{"compound": "RbCr3O8", "space_group": "C2/m", "method": "r2SCAN+U", "crystallographic density Dx [g/cc]": 3.28, "energy relative to competing phases [meV/atom]": -31}